Compound  Symmetry  Functional  Theoretical largest gap near EF [eV]  Theoretical energy separation between the highest filled and lowest empty states [eV]
GeSi5  P3m1, trigonal  TASK  0.891  0.891